monoclinic Ga2O3, defect pair of a Li dopant on a Ga site and a Zn dopant on a Ga site, charge 0, spin 1/2, on the Ga site with 4 O at a mean 1.84 Å and the Ga site with 4 O at a mean 1.84 Å, about C1 symmetry, nucleus: O with 2 Ga at 1.87 to 1.98 Å and 1 Li at 1.93 Å, with the most spin
functional: HSE06
¹⁷O principal hyperfine coupling constant (smallest in magnitude): 23.2 MHz
¹⁷O HFC principal value A_ii (second largest in magnitude): 25.1 MHz
largest-magnitude principal value of the ¹⁷O hyperfine tensor: -286 MHz
core-polarisation term of the isotropic ¹⁷O HFCC: 88.5 MHz

ordered Hf0.5Zr0.5O2 (Pc), defect pair of a F dopant on an O site and a Si dopant on a Hf site, polar orthorhombic phase, Hf and Zr in alternate (001) planes, charge 0, spin 1/2, on the O site with 2 Hf and 1 Zr at a mean 2.11 Å, about C1 symmetry, nucleus: O with 1 Hf at 2.09 Å and 2 Zr at 2.09 to 2.17 Å, 2.53 Å from the atom with the most spin
functional: HSE06
remark: this charge is never the stable one
¹⁷O principal hyperfine coupling constant (smallest in magnitude): -28.8 MHz
¹⁷O HFC principal value A_ii (second largest in magnitude): -29.0 MHz
largest-magnitude principal value of the ¹⁷O hyperfine tensor: -42.2 MHz
core-polarisation term of the isotropic ¹⁷O HFCC: 2.90 MHz

monoclinic HfO2 (P21/c), Mg on Hf's site next to Ta on Hf's site, charge 0, spin 1/2, about C1 symmetry, nucleus: O with 3 Hf at 2.04 to 2.18 Å, 2.73 Å from the atom with the most spin
functional: HSE06
remark: this charge is never the stable one
¹⁷O principal hyperfine coupling constant (smallest in magnitude): -1.80 MHz
¹⁷O HFC principal value A_ii (second largest in magnitude): -2.17 MHz
largest-magnitude principal value of the ¹⁷O hyperfine tensor: -24.9 MHz
core-polarisation term of the isotropic ¹⁷O HFCC: 6.30 MHz

alpha-Al2O3, defect pair of a Ga dopant on an Al site and a Zn dopant on an Al site, charge +1, spin 1, about C1 symmetry, nucleus: O with 3 Al at 1.87 to 1.96 Å and 1 Zn at 1.92 Å, 2.76 Å from the atom with the most spin
functional: HSE06
remark: HSE06, which gave the structure, may spread the hole too far
¹⁷O principal hyperfine coupling constant (smallest in magnitude): 2.26 MHz
¹⁷O HFC principal value A_ii (second largest in magnitude): 3.24 MHz
largest-magnitude principal value of the ¹⁷O hyperfine tensor: -39.5 MHz
core-polarisation term of the isotropic ¹⁷O HFCC: 12.0 MHz

monoclinic ZrO2 (P21/c), Ca on Zr's site next to a vacancy of O, charge +1, spin 1/2, on the O site with 3 Zr at a mean 2.09 Å, about C1 symmetry, nucleus: O with 2 Zr at 2.15 to 2.25 Å and 1 Ca at 2.27 Å, with the most spin
functional: HSE06
remark: this charge is never the stable one
¹⁷O principal hyperfine coupling constant (smallest in magnitude): 77.5 MHz
¹⁷O HFC principal value A_ii (second largest in magnitude): 78.9 MHz
largest-magnitude principal value of the ¹⁷O hyperfine tensor: -291 MHz
core-polarisation term of the isotropic ¹⁷O HFCC: 105 MHz